corundum (Al₂O₃), W interstitial defect / DD-RSH-CAM (remark: a lower state may be missing; spin-orbit coupling matters here, and is left out; less sure for a partly filled d or f shell; the host's gap may be too wide; this method missed its lab check) / (+2/+1) thermodynamic transition level above the valence band edge: 6.89 eV / (+2/+1) thermodynamic transition level below the conduction band edge: 3.09 eV / (+1/0) thermodynamic transition level above the valence band edge: 7.61 eV / (+1/0) thermodynamic transition level below the conduction band edge: 2.37 eV / (0/−2) thermodynamic transition level above the valence band edge: 8.41 eV / (0/−2) thermodynamic transition level below the conduction band edge: 1.57 eV
h-BN (P6₃/mmc), O interstitial defect / r2SCAN+rVV10 with HSE06 band edges (remark: a lower state may be missing; the host's gap may be too narrow) / (0/−1) thermodynamic transition level above the valence band edge: 2.37 eV / (0/−1) thermodynamic transition level below the conduction band edge: 3.15 eV / (−1/−2) thermodynamic transition level above the valence band edge: 2.83 eV / (−1/−2) thermodynamic transition level below the conduction band edge: 2.68 eV
CuAu-ordered GaAlAs₂ (P4̄m2), Sn atom occupying an Al lattice site, ordered phase of the alloy / r2SCAN with HSE06 band edges + a hydrogenic model with r2SCAN's band mass (remark: not converged with the cell's size; this method missed its lab check) / (+1/0) thermodynamic transition level above the valence band edge: 1.83 eV / (+1/0) thermodynamic transition level below the conduction band edge: 0.02 eV
c-BP, O atom occupying a P lattice site / G₀W₀@r2SCAN + r2SCAN relaxation energies (remark: not converged with the cell's size; not checked against measurements) / (+1/0) thermodynamic transition level above the valence band edge: 0.96 eV
GaAl7N8 (Cm), Ru on Ga's site, an ordered alloy / DD-RSH-CAM (remark: less sure for a partly filled d or f shell) / (+3/+2) thermodynamic transition level above the valence band edge: 0.31 eV / (+3/+2) thermodynamic transition level below the conduction band edge: 5.67 eV / (+2/+1) thermodynamic transition level above the valence band edge: 1.18 eV / (+2/+1) thermodynamic transition level below the conduction band edge: 4.80 eV / (+1/0) thermodynamic transition level above the valence band edge: 3.20 eV / (+1/0) thermodynamic transition level below the conduction band edge: 2.78 eV
ZnInGaO₄ (R3m), Ge atom occupying a Ga lattice site / r2SCAN with HSE06 band edges + a hydrogenic model with r2SCAN's band mass (remark: the host's gap may be too narrow; this method missed its lab check) / (+1/0) thermodynamic transition level above the valence band edge: 3.00 eV / (+1/0) thermodynamic transition level below the conduction band edge: 0.03 eV
hafnium atom replacing zirconium in a free-standing 1T-ZrS₂ monolayer / rev-vdW-DF2 (remark: such values missed their lab check) / (+2/0) thermodynamic transition level above the valence band edge: -0.58 eV / (+2/0) thermodynamic transition level below the conduction band edge: 1.71 eV / defect level ε(+2/0) with respect to the vacuum level: -7.17 eV
cubic diamond (C), substitutional Se / DD-RSH-CAM / (+2/+1) thermodynamic transition level above the valence band edge: 3.07 eV / (+2/+1) thermodynamic transition level below the conduction band edge: 2.48 eV / (+1/0) thermodynamic transition level above the valence band edge: 4.04 eV / (+1/0) thermodynamic transition level below the conduction band edge: 1.51 eV / (0/−1) thermodynamic transition level above the valence band edge: 5.26 eV / (0/−1) thermodynamic transition level below the conduction band edge: 0.30 eV
anatase TiO₂ (I4₁/amd), Ta interstitial defect / HSE (remark: a lower state may be missing; spin-orbit coupling matters here, and is left out; less sure for a partly filled d or f shell; an unsure finite-size correction; a charge may not be stable; the host's gap is unsure; this method missed its lab check) / (+5/+4) thermodynamic transition level above the valence band edge: 3.51 eV / (+5/+4) thermodynamic transition level below the conduction band edge: 0.17 eV
N on O's site in amorphous In-Ga-Zn oxide (In:Ga:Zn = 2:3:1), at an O site originally bonded to Ga at 1.87 Å, Ga at 2.04 Å, In at 2.26 Å, In at 2.41 Å / HSE (remark: a learned potential made the glass; not checked against measurements, and a related check on crystals missed; one site in one model; may include the glass's own relaxation) / (+1/−1) thermodynamic transition level above the valence band edge: 1.42 eV
beta-Si₃N₄, Re atom occupying a Si lattice site, spin magnetic moments of 2 and 1 μB in charge states +1 and 0, respectively / r²SCAN (remark: this method missed its lab check) / (+1/0) thermodynamic transition level above the valence band edge: 1.71 eV / (+1/0) thermodynamic transition level below the conduction band edge: 3.28 eV
zinc-blende SiGe (F-43m), vacancy of Si, an ordered alloy, net spin 2 μB at charge 0 and 3 μB at charge -1, in a metastable form at charge 0 / HSE (remark: the spin is unsure) / (0/−1) thermodynamic transition level above the valence band edge: 0.36 eV / (0/−1) thermodynamic transition level below the conduction band edge: 0.74 eV